| Crystal | Symmetry | Method | Remark | ΔH_mix relative to Zr2Al (P-62m) and Hf2Al (P-62m) [meV atom⁻¹] |
|---|---|---|---|---|
| HfZrAl | #6 | WC | doubtful: it includes the strain energy of another functional's geometry | 9.757 |